- clean W(110), reaction WCl5 → WCl4* + Cl* at a full inhibitor layer of bis(dimethylamino)dimethylsilane (bound by SiMe2(NMe2)2 → SiC4H12N* + C2H6N*; 1.3 per nm²), 1.48 nm² cell, gas at 10 Pa: transition-state theory on optB88-vdW//r2SCAN+rVV10 (remark: not checked against measurements; from a constrained structure, not a true saddle; the adsorbed precursor is ionized, so this holds only at about one per cell; the rate leaves out the wait in a deeper state, so may be far too fast; the top may be a constrained point on the way into the layer; with estimated vibrations) activation energy of the reaction from the adsorbed state, from the local Arrhenius slope at 400 °C 0.41 eV, lg(k/s⁻¹) for the reaction starting from the adsorbed state, 400 °C 9.9
- wurtzite Al0.67Sc0.33N with B on 2.08% of the cation sites, stress-free, one quasi-random Al31Sc16BN48 cell, lowest unconstrained path found for polarization reversal in 48 formula units: HSE06 on r2SCAN+rVV10 geometries theoretical E$_{gap}$ (at the transition state) 4.00 eV
- clean Rh(111), C atom (bonded to 3 H and C) of intact adsorbed EtCOOH, coverage 1.01 per nm²: RPBE ΔSCF on r2SCAN+rVV10 geometries (remark: its lab check passed, but had no case like this; the hole is probably overscreened in this small cell; a charge-transfer final state, so the main line may lie higher) Fermi-referenced C 1s XPS binding energy calibrated to a single measured peak 285.59 eV
- gaseous Hf(MeCp)(NMe2), name: (dimethylamido)(methylcyclopentadienyl)hafnium: ωB97M-V without VV10//ωB97X-D3(BJ) (remark: a ground state's spin is unsure; spin-contaminated) permanent electric dipole moment 0.78 D
- Ga1 N1, vacancy-H pair (V$_\text{N}$–H$_\text{i}$), charge +1, spin 1/2, about Cs symmetry, nucleus: Ga with 1 H at 1.79 Å and 3 N at 1.90 to 1.93 Å, 3.43 Å from the atom with the most spin: DD-PBE0 on HSE06 geometries (remark: this charge is never the stable one) C$_Q$(⁶⁹Ga) 55.2 MHz, spin density integrated over the atom's Voronoi cell 0.010 electrons
- F dopant at the O site of amorphous Ga-Zn-O with cation ratio Ga:Zn = 2:1, at an O site originally bonded to Ga at 1.80 Å, Ga at 1.84 Å, Zn at 2.13 Å: DD-PBE0 (remark: a learned potential made the glass; not checked against measurements; one site in one model; the ion has left its site, so it's more like an interstitial near a neutral vacancy) trap depth E$_c$ − E$_t$ (-1/+1) 0.39 eV
- Si-terminated C54 TiSi2(010) with a flat, clean surface, cut with its top layer 0.72 Å above the next (Ti) layer, 163 Å² surface cell, with a the shortest axis and c the longest: PBEsol + Boltzmann transport (remark: the same calculation in r2SCAN missed its lab check on pure metals; the bare face reconstructs in this cell) diffuse scattering fraction 1 - p (0 for specular scattering) 0.422, excess resistivity × film thickness per surface, thick-film limit, mean over current directions 8.18 μΩ cm nm, thickness-normalised excess resistivity Δρ·d for one surface of a thick film, current in the [100] direction 4.53 μΩ cm nm, thickness-normalised excess resistivity Δρ·d for one surface of a thick film, current in the [001] direction 12.00 μΩ cm nm, complement of the specularity parameter, 1 - p, before structural relaxation (0 for specular scattering) 0.158, fully diffuse value of one surface's contribution to (ρ − ρ$_0$)d in a thick film 19.38 μΩ cm nm
- single gas-phase pair of neutral Nb and W atoms, lowest electronic state found, relative to the separate atoms: scalar-relativistic Hartree-Fock (remark: not checked against measurements) interaction energy ΔE$_{int}$ at 0.35 Å 10187.0 eV, interaction energy ΔE$_{int}$ at 0.4 Å 6990.0 eV, interaction energy ΔE$_{int}$ at 0.45 Å 4900.2 eV, interaction energy ΔE$_{int}$ at 0.5 Å 3450.5 eV, interaction energy ΔE$_{int}$ at 0.6 Å 1819.3 eV, interaction energy ΔE$_{int}$ at 0.7 Å 1038.6 eV
- process Si(O)H(OH)(g) + e⁻ → SiH(OH)(g) + O⁺(g) + 2e⁻: PBE0-D3(BJ)//ωB97X-D3(BJ) (remark: not checked against measurements) thermodynamic threshold energy at 0 K 20.00 eV
- Mg1 O1, O-site C (C$_\text{O}$), charge 0, spin 1, about D3d symmetry, nucleus: O with 6 Mg at 2.10 Å, 5.95 Å from the atom with the most spin, mean of 6 alike: DD-PBE0 on HSE06 geometries ¹⁷O hyperfine coupling (A$_{xx}$ + A$_{yy}$ + A$_{zz}$)/3 -0.23 MHz, anisotropic part b of the ¹⁷O hyperfine interaction (A∥ = a$_{iso}$ + 2b) -0.15 MHz, ¹⁷O nuclear quadrupole coupling e²Qq/h -0.01 MHz, spin density integrated over the atom's Voronoi cell 0.001 electrons
- elementary step CH$_2$C(CH$_2$)CH$_2$O* + * → CH$_2$C(CH)CH$_2$O* + H* on Ru(10$\bar{1}$5): harmonic transition-state theory on RPBE//rev-vdW-DF2 log10 of the rate constant of the forward reaction in s⁻¹ at 200 °C 3.8, log10 of the rate constant of the forward reaction in s⁻¹ at 300 °C 5.4, log10 of the rate constant of the forward reaction in s⁻¹ at 400 °C 6.5, log10 of the reverse rate coefficient in s⁻¹ per surface site at 300 °C, for unit coverages of the reacting species 6.7
- Co/1H-MoTe$_2$ monolayer with one upper-face Te monovacancy (one Co atom, no substrate), where it lands from below: r2SCAN+rVV10 (remark: this method missed its lab check) out-of-plane position relative to the sheet centre plane -3.40 angstrom
- magnesium and titanium co-doped zinc blende AlN, 25 at.% Mg and 25 at.% Ti on the cation sublattice, stress-free, one quasi-random Al24Mg12Ti12N48 cell: r2SCAN+rVV10 average volume per cation 22.79 Å^3
- gas-phase negative ion formation via e⁻ + SbHF → SbF + H⁻: r2SCAN-D4//ωB97X-D3(BJ) (remark: not checked against measurements) thermodynamic threshold energy at 0 K 1.85 eV
- single gas-phase pair of neutral Ga and I atoms, lowest electronic state found, relative to the separate atoms: scalar-relativistic LDA (remark: not checked against measurements) interaction energy ΔE$_{int}$ at 0.3 Å 9816.9 eV, interaction energy ΔE$_{int}$ at 0.35 Å 6617.6 eV, interaction energy ΔE$_{int}$ at 0.4 Å 4664.7 eV, interaction energy ΔE$_{int}$ at 0.45 Å 3286.3 eV, interaction energy ΔE$_{int}$ at 0.5 Å 2356.1 eV, interaction energy ΔE$_{int}$ at 0.6 Å 1309.5 eV
- Ir(CO)⁺ + NO⁻ channel in the electron-impact ion-pair dissociation of gas-phase Ir(CO)(NO): r2SCAN-D4//ωB97X-D3(BJ) (remark: not checked against measurements) thermodynamic threshold energy at 0 K 11.46 eV
- (101) surface of α-cristobalite SiO$_2$ with a single-silanol density of 4.9 nm⁻², Al atom (in AlClHO; bonded to O and Cl, and to 2 O of the surface) of the adsorbed product of the step O-AlCl2* + H2O → O-AlCl(OH)* + HCl (earlier: AlCl3 monomer binds at O-H and loses Cl as HCl), coverage 0.61 per nm²: r2SCAN on r2SCAN+rVV10 geometries (remark: the product may have lower forms) Al Bader charge (ground state) 2.47 e, final-state partial charge on Al from Bader analysis, including the charge of the core hole 2.88 e, increase in the adsorbate's Bader electron population with the core hole (an overestimate of the charge transfer) 0.26
- wurtzite-type AlN with lanthanum on 8.33% of the cation sites, segregated to every second (0001) plane, stress-free, Al44La4N48 cell, uniform polarization reversal through the layered hexagonal structure: r2SCAN+rVV10 (remark: not checked against measurements) polarization reversal barrier 325.4 meV per formula unit, total energy change on polarization reversal with the dopant configuration frozen 0.0 meV per formula unit, P$_s$ = ΔP/2 along the c axis 128.7 μC/cm2
- Mo1 Si2, [1$\bar{1}$0]-oriented step edge on the (110) face, C11b structure, unreconstructed, one layer high, from the vicinal (2 2 -1) surface with terraces 15.6 Å wide, third lowest-energy edge termination in PBEsol at midway chemical potentials, whose least coordinated atom is Mo with 5 neighbours, with 1 fewer Si atom per period than the crystal and its terraces would have: LDA on rescaled PBEsol geometries (remark: the same calculation in r2SCAN+rVV10 missed its lab check) step formation energy per period at chemical potentials midway between the elemental limits 1568 meV, step line energy at the midpoint of the chemical potential range bounded by the pure elements 348.6 meV/Å, E$_{step}$ per period (Mo-rich, μ_Mo = μ of pure Mo) 1132 meV, E$_{step}$ per period (Si-rich, μ_Si = μ of pure Si) 2004 meV
- Mo (No. 229), [010]-oriented step edge on the (100) face, unreconstructed, one layer high, from the vicinal (901) surface with terraces 14.1 Å wide: RPBE on rescaled PBEsol geometries (remark: rough, as it depends on the slab's thickness; such dipoles came out smaller than the few measured ones) step-induced dipole moment μ per edge repeat (μ > 0 lowers the work function) 0.000 D
- Al(CH$_3$CH(CH$_2$)CH$_3$)Cl$_2$ fragment on the aluminum-terminated Al$_3$Ti(110) surface: rev-vdW-DF2 (remark: this method missed its lab check on binding energies) harmonic Gibbs free energy of adsorption at 10 Pa and 200 °C -0.53 eV, harmonic Gibbs free energy of adsorption at 10 Pa and 300 °C -0.25 eV, harmonic Gibbs free energy of adsorption at 10 Pa and 400 °C 0.02 eV
- a-InGaZnO$_4$ obtained at a quenching rate of 3 K ps⁻¹, O atom (bonded to 2 In and 2 Zn; to 2 In and 1 Zn without the defect; 2.46 Å from the defect) at interstitial H (charge -1; as H on metal; nearest metals Zn at 1.8 Å, In at 1.9 Å, Zn at 2.5 Å, In at 3.4 Å and Zn at 3.5 Å): LAK on r2SCAN geometries (remark: such values missed their lab check; a learned potential made the glass; usually not the lowest form at this charge; includes a lasting rearrangement of the glass) electric quadrupole coupling constant C_Q of the O-17 nucleus -1.94 MHz
- polar orthorhombic (Pca2_1) HfO$_2$, W on 12.5% of cation sites, compensating cation vacancies on 6.25% of cation sites, stress-free, one quasi-random Hf26W4O64 cell: r2SCAN+rVV10 (remark: not checked against measurements; uncertain, as one strain is very soft) Hill-averaged bulk modulus 150 GPa, shear modulus G (VRH) 83 GPa
- the gas-phase reaction CoCp2 → CoCp + Cp: a collision-limit estimate on PBE0-D3(BJ) with Lindemann falloff (remark: not checked against measurements; a ground state's spin is unsure) log k upper limit (base 10, k in s⁻¹) at 300 °C and 100 Pa N$_2$ -11.4